Simulation summary

Q: What does HSE06 give for Th2AsON in Cmme?
A: The computed minimum direct band gap is 1.29 eV, the computed fundamental gap including spin–orbit effects is 1.12 eV, the density ρ is 9.69 g/cc and the decomposition energy (negative if stable) is -10 meV per atom.